Simulation summary

Compound & Space group & System & Theory & Remark & Total spin magnetic moment of the cell [Bohr magnetons] & Highest spin moment of any atom [Bohr magnetons] \\
\hline
Cs2HgS2 & P21/c & Al substituting for Hg, 1 in 6 & r²SCAN & - & 1 & 0.095 \\
double perovskite strontium copper tellurate & - & N-on-O substitution (N_O) (5-fold site), 16.7% N-doped & GGA-PBEsol & doubtful: the moment doesn't fit the electron count, so bands are partly filled on this k-mesh & 1.843 & 0.601 \\
orthorhombic SbNbO4 & Pna21 & Sn-on-Sb substitution (Sn_Sb), 25% Sn-doped & MS2 & - & 1 & 0.402 \\
SrHfC3N6 & R3 & Sc substituting for Sr, 1 in 4 & GGA-PBEsol & - & 0.997 & 0.212 \\
ScAlO3 & R32 & Zn substituting for Al, 1 in 8 & LAK & - & 1 & 0.122 \\
orthorhombic MgTiN2 & Pnma & vanadium-on-Ti substitution, 12.5% V-doped & r²SCAN & - & 1 & 0.855 \\
hexagonal ordered GaSe0.5S0.5 & P-6m2 & neutral F interstitial (F_i), 32-atom supercell & PBE+D3(BJ) & doubtful & 0.401 & 0.011 \\
monoclinic CsAgBr2 & P21/m & S-on-Br substitution (S_Br) (4-fold site), substituted fraction x = 1/16 & GGA-PBEsol & - & 0.956 & 0.143 \\